Computed values

[PET-OMat-S (machine-learned potential)] Hf2ZrCN2 [C2/m], C2/m configuration: modulus of rigidity (Hill average) = 150.6 GPa, Young's modulus (Voigt–Reuss–Hill average) = 373.1 GPa, highest zone-center phonon frequency of the computed cell = 619.8 cm^-1, relative energy vs. Imm2 ordering = -1.112 meV/atom
[r2SCAN] ordered Si2.5Ge0.5N4 [Cc], ε_[100] = -1.6%, uniaxial: CBM effective mass = 0.51 mₑ